substitutional O at the N site in an amorphous ZrO2 stack between TiN(001) electrodes, outermost electrode layer at interface 1, site coordinated by 5 Ti, 8.6×10¹³ cm⁻² by DFT-r2SCAN (remark: one site in one model; the oxide holds a little charge at the Fermi level; only its sign was checked against measurements) -> ΔΦe, positive for increasing effective work function -0.04 eV
C interstitial in a TiN(001)/amorphous HfO2/TiN(001) stack containing 5.2 additional O per nm², site: outer electrode plane at interface 1, sheet concentration: 8.6×10¹³/cm² by DFT-PBEsol (remark: one site in one model; includes another atom's leaving its site; includes a wider rearrangement of the stack; only its sign was checked against measurements) -> ΔΦe, positive for increasing effective work function -0.04 eV
Pt vacancy in a stack of amorphous HfO2 between Pt(111) electrodes, outermost electrode layer at interface 1, site coordinated by 1 O + 9 Pt, 9.9×10¹³ cm⁻² by DFT-r2SCAN (remark: one site in one model; only its sign was checked against measurements) -> ΔΦe, positive for increasing effective work function -0.04 eV
Ti vacancy in a stack of monoclinic HfO2(001) between Ti3AlC(001) electrodes, in the outermost electrode layer at interface 1, site coordinated by 4 Al, 1 C and 1 O, areal density 7.5×10¹³ cm⁻² by DFT-HSE06 (remark: one site in one model; includes another atom's leaving its site; another form of the defect shifts it differently; run without spin; only its sign was checked against measurements) -> ΔΦe, positive for increasing effective work function 0.03 eV
O vacancy in a stack of orthorhombic Hf0.5Zr0.5O2 between TiN(111) electrodes, interface #2, 1.4 Å from the electrode's outermost atomic layer, first shell of 2 Hf and 3 Ti, 6.3×10¹³/cm² by DFT-HSE06 (remark: one site in one model; the oxide holds a little charge at the Fermi level; run without spin; only its sign was checked against measurements) -> ΔΦe, positive for increasing effective work function 0.02 eV
substitutional Al at the Ta site in an amorphous HfO2 stack between TaN(001) electrodes, outermost electrode layer at interface 1, site coordinated by 5 N + 1 O, 8.0×10¹³ cm⁻² by DFT-r2SCAN (remark: one site in one model; only its sign was checked against measurements) -> ΔΦe, positive for increasing effective work function -0.04 eV
Mg on Al's site in a stack of amorphous Al2O3 between Mo(110) electrodes with 6.2 more O per nm², interface 1, 2.5 Å from the electrode's outermost plane, site with 5 O neighbours, 8.9×10¹³ per cm² by DFT-r2SCAN (remark: one site in one model; only its sign was checked against measurements) -> ΔΦe, positive for increasing effective work function 0.33 eV
interstitial O in a stack of amorphous SiO2 between Mo(110) electrodes with 1.8 more O per nm², 1.4 Å from the electrode's outer plane at interface 2, 8.9×10¹³ per cm² by DFT-PBEsol (remark: one site in one model; includes a wider rearrangement of the stack; only its sign was checked against measurements) -> ΔΦe, positive for increasing effective work function 0.06 eV
interstitial N in a stack of amorphous HfO2 between W(110) electrodes with 6.2 more O per nm², 1.3 Å from the electrode's outer plane at interface 1, 8.8×10¹³ per cm² by DFT-HSE06 (remark: one site in one model; includes a wider rearrangement of the stack; only its sign was checked against measurements) -> ΔΦe, positive for increasing effective work function 0.13 eV